Crystal; Case; Method; Remark; Grafting energy per molecule from the vapour onto the ungrafted surface (favourable when negative) [eV]
unpassivated (110) face of rutile-structured TiO2; ordered monolayer of the phosphonic acid C11H25O3P (R-PO(OH)2 → RPO3H* + H*, R = undecyl, H* on a surface anion), molecules packed at 5.23 per nm², 2 to a cell; BEEF-vdW on rev-vdW-DF2 geometries; "not checked against measurements; sensitive to the slab's thickness; not every molecule is bonded to the surface; protons moved, so the layer isn't quite the equation's product"; -1.90
bare Al(111); ordered monolayer of the phosphonic acid C18H39O3P (R-PO(OH)2 → RPO3* + H2, R = octadecyl), 3.63 molecules per nm², 1 per cell; BEEF-vdW on rev-vdW-DF2 geometries; "not checked against measurements; a thicker slab binds a little more weakly"; -4.32